## tetragonal NbIr (100)/tetragonal Bi2O2Te (103) interface, coincidence cell 2
r2SCAN+rVV10 with HSE06 band edges results
remark: this method failed a lab check: a barrier's change between two metals on one substrate
p-type Schottky barrier: 0.704 eV

## Hf3Nb on amorphous SiO2
r2SCAN with HSE06 band edges results
remark: a learned potential made the glass; doubtful
p-type Schottky barrier: 5.49 eV

## I4/mmm VNi3(112) on Fm-3m PbSe(111)
r2SCAN+rVV10 with HSE06 band edges results
remark: this method failed a lab check: a barrier's change between two metals on one substrate
p-type Schottky barrier: 0.861 eV

## Fm-3m YSb(100) on Fm-3m PbS(100), fit 2
r2SCAN+rVV10 with HSE06 band edges results
remark: this method failed a lab check: a barrier's change between two metals on one substrate
p-type Schottky barrier: 0.482 eV

## GaN with an a-Al0.5Er0.5O1.09N0.27 overlayer
r2SCAN with hybrid band edges results
remark: a learned potential made the glass; 4f levels left out
valence-edge offset (barrier for holes): 0.572 eV

## a-SiO2–Hf3Lu interface
r2SCAN with HSE06 band edges results
remark: a learned potential made the glass; doubtful
p-type Schottky barrier: 5.82 eV

## a-Al2O3–MoTi interface
r2SCAN with HSE06 band edges results
remark: a learned potential made the glass; doubtful
p-type Schottky barrier: 4.56 eV

## cubic Pt (100)/cubic PbSe (100) interface
r2SCAN+rVV10 with HSE06 band edges results
remark: this method failed a lab check: a barrier's change between two metals on one substrate
p-type Schottky barrier: 0.456 eV

## Sr on amorphous HfO2
r2SCAN with HSE06 band edges results
remark: a learned potential made the glass; doubtful
p-type Schottky barrier: 4.67 eV

## a-HfO2–Sc3Hf interface
r2SCAN with HSE06 band edges results
remark: a learned potential made the glass; doubtful
p-type Schottky barrier: 4.56 eV

## a-ZrO2–Zr3Cu interface
r2SCAN with HSE06 band edges results
remark: a learned potential made the glass; doubtful
p-type Schottky barrier: 4.17 eV

## Al3Mg on amorphous Al2O3
r2SCAN with HSE06 band edges results
remark: a learned potential made the glass; doubtful
p-type Schottky barrier: 4.84 eV